Calculated properties

hexagonal gallium nitride, Fe substituting for Ga complexed with Ca substituting for Ga, charge +1, spin 5/2, about Cs symmetry, nucleus: Ga with 4 N at 1.93 to 1.96 Å, 3.21 Å from the atom with the most spin, mean of 2 alike
functional: DD-PBE0 on HSE06 geometries
remark: the ground state is unsure; the isotropic part lacks core polarization
isotropic hyperfine parameter a(⁶⁹Ga): 8.28 MHz
⁶⁹Ga anisotropic hyperfine parameter b (A∥ = a + 2b): 1.24 MHz